gaseous WOBr, name: bromooxotungsten by PBE0-D3(BJ)//ωB97X-D3(BJ) (remark: the doublet is spin-contaminated, so the true gap may differ much) => electronic energy of the doublet relative to the quartet 0.57 eV